Task: estimate the HSE06 hybrid DFT result for NbRbSeS2 (Cc, #9).
Answer: calculated smallest direct band-gap energy E_g,dir 0.76 eV